DFT results

Q: What does r²SCAN+rVV10 give for the reaction O-SiCl3* + OH → O-SiCl2(OH)* + Cl (ligand's substitution by a radical; following O-H* + SiCl4 → O-SiCl3* + HCl; the grafted Si is bonded to one O of the surface) on SiO₂(101) (α-cristobalite, 4.9 single silanols/nm²) (simulation cell of area 1.63 nm²) (remark: not checked against measurements; a barrierless path may exist; a lower path may exist)?
A: The activation barrier (from the adsorbed state) is 0.04 eV, the transition-state energy (relative to the separated reactants) is -0.11 eV, the reverse barrier (from the adsorbed products) is 1.19 eV and the overall barrier (largest rise from any state to a later one, desorption included) is 0.40 eV.